Simulation summary

## (001)-oriented polar orthorhombic Hf0.5Zr0.5O2 (space group Pca2_1) between short-circuited nitrogen-terminated TiN(111) electrodes, 8 cation planes thick, ordered alloy, rock-salt TiN strained to fit the film, abrupt single-domain model, polarization counted from cubic fluorite, with 1/2 O added and 1/2 H added for each outermost cation at its top interface, polarized toward the top interface
PBEsol on r²SCAN+rVV10 geometries results
remark: the same calculation in HSE06 missed its lab check; an electrode reconstructed
EC − EF at the interface that the polarisation points away from: 1.87 eV
electron barrier Φe at the interface with positive bound polarization charge: 2.11 eV
Schottky barrier for holes ΦBp (P away from the contact): 2.17 eV
Φp (P pointing toward the interface): 1.93 eV